Calculated properties

trigonal As2 Cr1 Ti1 (P$\bar{3}$m1) / r2SCAN meta-GGA / log moment slope with log volume 0.87 / hydrostatic bulk modulus 106 GPa
BaWN3 (P2) / r2SCAN meta-GGA / electron effective mass 0.60 electron masses
monoclinic Ag2 Ba2 Zn3 (C2/m) / r2SCAN meta-GGA / elastic constant (C46) 1.7 GPa
tetragonal Br7 Cr2 Cs2 Rb1 (I4/mmm) / r²SCAN+U+rVV10 / volume 32.4 Å³ per atom